At the SevenNet-0 (machine-learned potential) level, the (11-20) surface of KPtF6 (R-3) (7.4 Å film) shows an E<sub>surf</sub> of 0.10 J/m².
According to HSE06, the CaLaAsSe(11-20) surface (R3m) (10.7 Å film) has an average nearest-neighbor distance of 2.923 Å, a height difference between the highest and lowest nuclei in the film of 8.767 Å and a shortest interatomic distance d<sub>min</sub> of 2.867 Å.
According to MS2, LaY<sub>5</sub>As<sub>3</sub>P<sub>3</sub> (Cm) (remark: doubtful: it includes the strain energy of another functional's geometry) has an E<sub>form</sub> of -1.69 eV atom⁻¹.
At the r2SCAN+SOC level, the Nb<sub>2</sub>VAu<sub>2</sub>(0 0 1) surface (I4/mmm) (7.6 Å film) shows a theoretical band gap E<sub>g</sub> of 0.00 eV.
According to HSE03, Pt substituting for Ni (12-fold site) in Ni4GeSi (P4mm) (1 in 16) has a DOS near E<sub>F</sub> (about ±0.4 eV) of 0.209 states/eV per atom.
At the r2SCAN+rVV10 level, a neutral Pt vacancy defect (VPt) (next to 6 Se) in Sn<sub>2</sub>Pt<sub>2</sub>SSe<sub>7</sub> (P1) (36-atom cell) shows a theoretical widest DOS gap near the Fermi level E<sub>F</sub> of 0.578 eV and a theoretical ε(lowest unoccupied) − ε(highest occupied) of 0.578 eV.
At the r2SCAN+D3(BJ) level, an ultrathin sheet of Hf<sub>2</sub>ZrS<sub>2</sub>Se<sub>4</sub> (C2/m) (2 layers) (remark: doubtful) shows a m<sub>e</sub>* of 0.40 mₑ.
According to HSEsol, a (001) film of ZrNb2Mo2 (about 9 Å thick (on the ordered crystal's own axes), with Ta for the outermost Mo) has a theoretical band gap E<sub>g</sub> of 0.00 eV.
At the HSE06 level, L12 NbRu<sub>3</sub> shows a DOS near E<sub>F</sub> (about ±0.2 eV) of 0.889 states/eV per atom and a Fermi-surface average of v<sub>F</sub> of 6.093 10⁵ m/s.
According to LDA, Cr (Pm-3n) has a DOS near E<sub>F</sub> (about ±0.4 eV) of 0.816 states/eV per atom.
According to HSE06, the CdHg<sub>2</sub>Te<sub>3</sub>(1 0 0) surface (I-4m2) (4.6 Å film) has a theoretical band gap E<sub>g</sub> of 2.08 eV.
At the r²SCAN level, the Hg<sub>2</sub>ZnTe<sub>3</sub>(0 1 0) surface (Cc) (6.8 Å film) shows an ionization potential (IP) of 5.17 eV.